DFT-PBEsol run on InGaAlP3 (space group P3m1), V_{P}⁰ center (next to 3 Al and 1 Ga), 24 atoms/cell finished: mean outward shift of the defect site's first shell of neighbours = -0.138 Å, largest shift of a host atom = 0.510 Å